DFT results

Q: What does DFT-HSE06 give for an In dopant on an Al site (10-fold site) in Pd7Al3 in P-1 (on 1 of 9 sublattice sites)?
A: The average DOS within approximately ±0.4 eV of the Fermi level is 0.232 states/eV per atom.

Task: estimate the TM result for the (100) surface of YNbAsO in P4/nmm (d_slab = 9.8 Å).
Answer: work function Φ 3.75 eV

Q: What does DFT-PBEsol give for the (10-11) surface of Ag2Al3 in R-3m (d_slab = 10.2 Å)?
A: The average DOS within approximately ±0.2 eV of the Fermi level is 0.297 states/eV per atom.

Task: estimate the vdW-DF3-opt2 result for Zr8N3O2 in C2/m.
Answer: average DOS within approximately ±0.4 eV of the Fermi level 0.534 states/eV per atom

Task: estimate the DFT-HSE06 result for a Sn dopant on an In site in CsPbInCl6 in P312 (doped with 16.7% tin).
Answer: calculated maximum gap around the Fermi energy 1.801 eV, calculated energy gap between occupied and unoccupied states 1.071 eV, total spin moment per cell 1 Bohr magnetons and largest on-site spin moment 0.312 Bohr magnetons

Q: What does DFT-PBEsol give for the (11-20) surface of Cd4ZnS5 in R3m (d_slab = 8.1 Å)?
A: The surface energy γ is 0.40 J m⁻².

Q: What does HSE12 give for the (100) surface of La2Rh2In in P4/mbm (3.8 Å film) (remark: doubtful)?
A: The work function Φ is 2.31 eV.

Q: What does DFT-PBEsol give for a neutral Co antisite on the Ag site in NbCo4Ag in F-43m (24-atom simulation cell)?
A: The average DOS within approximately ±0.4 eV of the Fermi level is 1.311 states/eV per atom, the spin polarization near the Fermi level is -50.22 %, the total spin moment per cell is 14.47 Bohr magnetons and the largest on-site spin moment is 1.424 Bohr magnetons.

Q: What does DFT-r2SCAN give for the (110) surface of MnPd2In in Fm-3m (d_slab = 8.9 Å)?
A: The mean NN distance is 2.698 Å, the extent of the slab's atomic coordinates along the surface normal is 7.143 Å and the minimum interatomic distance is 2.643 Å.

Q: What does HSE12 give for a sheet of Pt3TeS2Se3 in Cm (3 layers) (remark: doubtful)?
A: The EA is 4.04 eV.

Q: What does DFT (LDA) give for the (010) surface of MgCdS2 in Cm (d_slab = 6.1 Å) (remark: doubtful: it includes the strain energy of another functional's geometry)?
A: The surface energy γ is 0.73 J m⁻².

Q: What does DFT-PBEsol give for the (100) surface of Ti2Bi in I4/mmm (d_slab = 8.1 Å)?
A: The calculated energy gap is 0.00 eV.

Q: What does DFT-r2SCAN give for a neutral Mo vacancy in VMo4Ge3 in C2/c (32-atom cell)?
A: The mean radial displacement of the defect's first coordination shell (positive outward) is -0.046 Å and the max. displacement of host atoms is 0.249 Å.

Q: What does DFT-PBEsol give for YAu3 in Pmmn?
A: The volume per atom is 19.1 Å³/atom.

Task: estimate the DFT-PBEsol result for NbMoCr2C2 in P4mm.
Answer: average DOS within approximately ±0.4 eV of the Fermi level 0.649 states/eV per atom

Task: estimate the DD-PBE0 result for an Ag dopant on a Sr site in SrV2O6 in C2/m (on 1 of 6 sublattice sites).
Answer: calculated energy gap between occupied and unoccupied states 2.266 eV, total spin moment per cell 1 Bohr magnetons and largest on-site spin moment 0.501 Bohr magnetons

Task: estimate the vdW-DF-C09 result for a neutral La vacancy in LaPd2O4 in I41/a (28-atom cell, from the pure elements) (remark: doubtful: it includes the strain energy of another functional's geometry).
Answer: defect formation enthalpy ΔHf 12.27 eV

Task: estimate the PET-OMat-S (machine-learned potential) result for Hf3TiMo8 in P-4m2.
Answer: volume per atom 17.8 Å³/atom

Task: estimate the PBEsol+DMFT result for a neutral S vacancy (next to 1 Mo and 2 Ta) in Ta2MoVS8 in Pmm2 (24-atom simulation cell).
Answer: largest long-lived d-shell local moment in the paramagnetic state 0.861 Bohr magnetons and max. instantaneous d moment 1.937 Bohr magnetons

Task: estimate the HSE12 result for Zn5S2SeTe2 in Cm.
Answer: calculated energy gap 2.26 eV

Q: What does DFT-r2SCAN give for Cl substituting for S in Hf4SeS in P-6m2 (1 in 4)?
A: The substitutional energy is 1.93 eV.

Task: estimate the mBEEF result for a Hg dopant on a Ga site (site 3 of 4) in Ga4Al3N5P2 in Cm (on 1 of 8 sublattice sites) (remark: doubtful: it includes the strain energy of another functional's geometry).
Answer: substitutional energy 3.59 eV

Task: estimate the DFT-HSE06 result for the (100) surface of CaAuCuGe2 in I-4m2 (10.6 Å film) (remark: doubtful: it includes the strain energy of another functional's geometry).
Answer: surface energy γ 0.99 J m⁻²

Task: estimate the DFT-HSE06 result for GaAl7P3As5 in Pm.
Answer: calculated maximum gap around the Fermi energy 2.049 eV and calculated energy gap between occupied and unoccupied states 2.049 eV